Simulation summary

Hf–O bond cleavage by HF in the hafnium silicate cluster model Hf(OSiH<sub>3</sub>)<sub>2</sub>(OH)-OSiH<sub>3</sub> in aqueous solution (explicit solvation by 3 further H2O, 1 mol dm⁻³ etchant, mechanism in which the metal first coordinates the new ligand) was studied in ωB97M-V/SMD//B3LYP-D4 (remark: this method missed its lab check; the change with temperature is unreliable; the metal has fewer neighbors than in many solids, so may react far more easily than its film; the metal may hold too few waters; ωB97M-V's barriers on metals are below measured ones; forms with a further bridge, which can be much lower, were left out), where its largest free energy barrier at 80 °C measured from the reactants or any preceding minimum equals 61.5 kJ mol⁻¹ and its log10 of the pseudo-first-order Eyring rate constant per bond in s⁻¹ at 80 °C and 1 mol/L etchant equals 3.8.
A C atom (bonded to N and 3 C; C-N 1.49 Å, C-C 1.53 to 1.54 Å) of intact adsorbed W(NtBu)2(NMe2)2 on bare (001) surface of C54-TiSi<sub>2</sub> (surface concentration Γ = 0.64 nm⁻²) was studied in PBEsol ΔSCF on r2SCAN+rVV10 geometries (remark: its lab check passed, but had no case like this; the thin slab distorts; the surface is metastable, as it has a lower form; partly dissociated, with a bond stretched by over 18%; a bond of the surface opens), where its C 1s core-level binding energy relative to E<sub>F</sub> (calibrated against one experimental peak) equals 285.71 eV.
Within RPBE on r2SCAN geometries, Ag on Nb's site in NbB2 (P6/mmm) (remark: not checked against measurements) is found to have a dissolution energy of Ag with elemental bulk Ag and Nb as reference states of 4.31 eV.
A surface Hf atom (bonded to 6 O, and to N of the adsorbate; 3.2 Å below the adsorbate-free surface's top heavy atom) beside intact adsorbed SiH2(NMe2)2 on non-crystalline HfO<sub>2</sub> carrying 6.7 OH per nm² of surface (surface concentration Γ = 0.84 nm⁻²) was studied in r2SCAN+rVV10 (remark: one small patch, and a learned potential made the glass), where its shortest Hf-O bond distance equals 2.02 Å, its longest Hf–O bond length equals 2.29 Å and its Hf(surface)-N(adsorbate) bond distance equals 2.64 Å.